r2SCAN predicts that Ag incorporated on the Mg sublattice (AgMg) in orthorhombic RhYMg (space group #62) (1 in every 8 substituted) has a ΔE_sub of 0.27 eV.

r²SCAN+D3(BJ)-ATM gives a neutral Al-on-As antisite defect (AlAs) in orthorhombic ordered Ga0.75Al0.25As0.5Sb0.5 (space group #35) (32-atom simulation cell, with respect to the elemental phases) a defect formation energy of 2.48 eV.

DD-PBE0 predicts that AlSeAt (space group C2/m) has a calculated largest gap near EF of 2.378 eV and a calculated energy of the lowest unoccupied state relative to the highest occupied state of 2.378 eV.

CAM-B3LYP gives monoclinic ordered BaGeAs0.5P1.5 (space group #5) (remark: doubtful: it includes the strain energy of another functional's geometry) an energy of mixing ΔE_mix (reference states: BaGeP2 and BaGeAs2, both in space group I-42d) of 1.677 meV atom⁻¹.